β-Ga2O3 (C2/m), V_Ga, charge +1, spin 1, on the Ga site with 4 O at a mean 1.84 Å, about C1 symmetry, nucleus: Ga with 6 O at 1.91 to 2.17 Å, 4.48 Å from the atom with the most spin; r²SCAN on HSE06 geometries (remark: a lower, rearranged state exists; the state is in doubt; the isotropic part lacks core polarization; in a test radical the isotropic part was over 25% off the all-electron value); ⁶⁹Ga isotropic hyperfine coupling: -12.8 MHz; ⁶⁹Ga anisotropic hyperfine parameter b (A∥ = a + 2b): 0.59 MHz
wurtzite GaN, V_Ga–H_i center, charge 0, spin 1, about Cs symmetry, nucleus: Ga with 4 N at 1.93 to 1.94 Å, 1.94 Å from the atom with the most spin, mean of 2 alike; DD-PBE0 on HSE06 geometries (remark: the isotropic part lacks core polarization); ⁶⁹Ga isotropic hyperfine coupling: -45.9 MHz; ⁶⁹Ga anisotropic hyperfine parameter b (A∥ = a + 2b): 1.84 MHz
zincblende GaP (F-43m), H_i, charge 0, spin 1/2, about C3v symmetry, nucleus: Ga with 4 P at 2.36 Å, 3.87 Å from the atom with the most spin, mean of 3 alike; DD-PBE0 on HSE06 geometries (remark: this charge is never the stable one; the isotropic part lacks core polarization); ⁶⁹Ga isotropic hyperfine coupling: 61.5 MHz; ⁶⁹Ga anisotropic hyperfine parameter b (A∥ = a + 2b): 3.47 MHz
InGaZnO4 (P2/m), Sn_Ga–F_i center, Ga and Zn ordered in rows, charge +1, spin 1/2, about Cs symmetry, nucleus: Ga with 4 O at 1.81 to 1.86 Å, 1.81 Å from the atom with the most spin; DD-PBE0 on HSE06 geometries (remark: the isotropic part lacks core polarization); ⁶⁹Ga isotropic hyperfine coupling: -75.8 MHz; ⁶⁹Ga anisotropic hyperfine parameter b (A∥ = a + 2b): 1.30 MHz